Calculated properties

[HSE06] Ti3Zn2Ga (P4/mmm), -0.75% biaxial strain in the (001) plane: mean atomic volume = 15 Å3/atom
[LAK] InIrZrMg (F4̄3m), biaxially strained by -1.5% in the (001) plane: mean atomic volume = 18 Å3/atom
[r2SCAN] PbCdRhIr (F4̄3m): mean atomic volume = 17 Å3/atom
[PBEsol] Zn4VPN6 (Cm): mean atomic volume = 11 Å3/atom